Calculated properties

Task: estimate the PET-MAD-S 1.6 (machine-learned potential) result for W3GeSi5 (space group #8).
Answer: incompressibility 197 GPa

Task: estimate the PBE result for NiGa2Se4(101) surface (space group #121) (slab thickness = 9.8 Å).
Answer: electron affinity χ 5.4 eV

Task: estimate the revPBE result for ordered Hg0.25Zn0.75Te0.75Se0.25 (space group #8).
Answer: hole effective mass (harmonic mean over directions) 0.158 m_0

Task: estimate the MACE-MPA-0 (machine-learned potential) result for the (100) surface of MnCoGe2 (space group C2/m) (5.5 Å film).
Answer: surface energy 1.5 J m⁻²